Task: estimate the TPSS result for SnTiS2Se2 (P3m1, #156) (remark: doubtful: it includes the strain energy of another functional's geometry).
Answer: ΔE_f -0.59 eV per atom